Calculated properties

HSE12s gives a neutral Se vacancy (V_Se) (site 2 of 2) in PS3Se4Y8 in R-3m (32 atoms/cell) a N(E) within ~0.4 eV of E_F of 0.336 states/eV per atom. r²SCAN gives a (110)-oriented surface of Pt3Si4Zr2 in Cmce (film thickness 7.6 Å) a surface formation energy of 1.47 J m-2. GGA-PBEsol gives a (101)-oriented surface of Cu5Ta in P4/mmm (film thickness 10.5 Å) a workfunction of 4.59 eV. GGA-PBEsol gives a (100)-oriented surface of Ac2MgO4 in I4/mmm (film thickness 7.9 Å) a surface formation energy of 1.01 J m-2.